Calculated properties

According to r2SCAN with HSE06 band edges, a sulfur vacancy in Mg4CdS5 (I-4m2) (site 4f at 0 0.5 0.05) has an emission FWHM at room temperature for hole capture in charge state +1 of 0.60 eV.

According to r2SCAN with HSE06 band edges, magnesium on the terbium site in M-type TbTaO4 (remark: further charges may be stable) has a PL FWHM (300 K, electron capture, initial charge 0) of 0.68 eV.

According to DD-RSH-CAM, interstitial Ta in alpha-Si3N4 (P31c) (remark: further charges may be stable) has a PL FWHM (300 K, electron capture, initial charge +2) of 0.54 eV.

At the r2SCAN+rVV10 with HSE06 band edges level, an oxygen vacancy in PdGeO4 (C2/m) (site 4i at 0.11 0 0.38) (remark: further charges may be stable) shows an emission FWHM at room temperature for hole capture in charge state 0 of 0.45 eV.

According to r2SCAN with HSE06 band edges, niobium on the molybdenum site in MoO3 (P6_3/m) has a PL FWHM (300 K, electron capture, initial charge 0) of 0.68 eV.

At the r2SCAN with HSE06 band edges level, tin on the zirconium site in monoclinic ZrO2 (P2_1/c) (remark: further charges may be stable) shows an emission FWHM at room temperature for hole capture in charge state -2 of 0.63 eV.

At the r2SCAN with HSE06 band edges level, oxygen on the phosphorus site in CdZnGe2P4 (I-4) shows an emission FWHM at room temperature for hole capture in charge state -1 of 0.29 eV.

At the DD-RSH-CAM level, Al on Ti's site in HfTiO4 (P-1) shows a PL FWHM (300 K, electron capture, initial charge 0) of 0.77 eV.